First-principles data

Task: estimate the r2SCAN with HSE06 band edges result for the Al self-interstitial (Al$_{\mathrm{i}}$) in Al$_{2}$P$_{4}$Sr$_{3}$ [C2/c, #15].
Answer: ε(+3/+2) − E$_{v}$ 1.22 eV, E$_{c}$ − ε(+3/+2) 0.75 eV, ε(+2/+1) − E$_{v}$ 1.35 eV, E$_{c}$ − ε(+2/+1) 0.63 eV, ε(+1/0) − E$_{v}$ 1.52 eV and E$_{c}$ − ε(+1/0) 0.45 eV